Crystal; System; Theory; Remark; log₁₀ of the equilibrium fractional surface coverage of the undissociated molecule at 250 °C, reactions excluded
SiOCH, modeled as methylated amorphous SiO₂ with 2.8 Si-CH₃ and 1.4 OH per nm²; "NH3 adsorbed on a full inhibitor layer of (dimethylamino)trimethylsilane (bound by SiMe3(NMe2) + H* → SiC3H9* + C2H7N; 0.7 per nm²), 1.45 nm² surface unit cell, gas-phase pressure of 10 Pa"; transition-state theory on rev-vdW-DF2//r2SCAN+rVV10; "r2SCAN+rVV10 missed its lab check on layers' densities and losses; one patch of a glass that a learned potential made; the slab may have a lower form"; -7.0
bare ruthenium(0001); "RuO4 adsorbed on a full inhibitor layer of thiophene (bound by thiophene → C4H4S*; 2.5 per nm²), 1.57 nm² surface unit cell, gas-phase pressure of 10 Pa"; transition-state theory on optB88-vdW//r2SCAN+rVV10; "not checked against measurements; with estimated vibrations"; 0.0
TiN (100), bare; "HfCl4 adsorbed on a full inhibitor layer of bis(dimethylamino)dimethylsilane (bound by SiMe2(NMe2)2 → SiC4H12N* + C2H6N*; 1.1 per nm²), 1.78 nm² surface unit cell, gas-phase pressure of 10 Pa"; transition-state theory on r2SCAN+rVV10; "not checked against measurements; its electronic state is in doubt; with estimated vibrations"; 0.0
amorphous Si₃N₄ with 4.3 NH₂ and 4.3 NH per 100 Å² of surface; "dichlorobis(cyclopentadienyl)hafnium adsorbed on a full inhibitor layer of acetylacetone (enol) (bound by Hacac + NH2* → C5H7O2* + NH3; 3.4 per nm²), 1.16 nm² surface unit cell, gas-phase pressure of 10 Pa"; transition-state theory on rev-vdW-DF2//r2SCAN+rVV10; "not checked against measurements; one patch of a glass that a learned potential made; the slab has a lower form; with estimated vibrations"; -8.0
bare tungsten(110); "tetrakis(dimethylamido)hafnium adsorbed on a full inhibitor layer of diethyl sulfide (bound by Et2S → C2H5S* + C2H5*; 2.7 per nm²), 1.48 nm² surface unit cell, gas-phase pressure of 10 Pa"; transition-state theory on r2SCAN+rVV10; "not checked against measurements; with estimated vibrations"; -8.7